Computed values

CaMgGe (Pnma), (001) surface, 4.1 Å film / DFT-r2SCAN / surface energy: 0.76 J/m2